DFT-PBEsol predicts that a neutral Ti_Ta center (site 1 of 2) in TiTa2NbC3 (space group R3m) (28-atom supercell, referenced to the pure elements) has a ΔEf of -0.52 eV.

DFT-HSE06 gives a neutral Sc vacancy (site 2 of 4) in Sc3ZrO (space group Cm) (30-atom cell, from the pure elements) (remark: doubtful: it includes the strain energy of another functional's geometry) a ΔEf of 2.19 eV.

DFT-HSE06 gives a neutral V_Ge center (site 3 of 5) in Zr4AlGe7 (space group C2) (48-atom supercell, referenced to the pure elements) (remark: doubtful: it includes the strain energy of another functional's geometry) a ΔEf of 1.65 eV.

DFT-r2SCAN predicts that a neutral Li_i center in Cu2MnGeSe4 (space group I-42m) (32-atom supercell, referenced to the pure elements) has a ΔEf of -0.64 eV.

DFT-PBEsol predicts that a neutral H interstitial in Hf6O (space group P-31m) (28-atom cell, Hf-rich) has a ΔEf of -0.55 eV.

DFT-r2SCAN predicts that a neutral Pd vacancy (site 4 of 4) in Y2TiPd9 (space group P4/mmm) (24-atom cell, from the pure elements) has a ΔEf of 1.82 eV.

DFT-r2SCAN gives a neutral Mg_Y center in MgY2ScC (space group P4/mmm) (40-atom supercell, referenced to the pure elements) a ΔEf of 1.17 eV.

SevenNet-l3i5 (machine-learned potential) gives a neutral V_N center in CoCN2 (cobalt carbodiimide) (space group P63/mmc) (32-atom supercell, referenced to the pure elements) a ΔEf of 1.43 eV.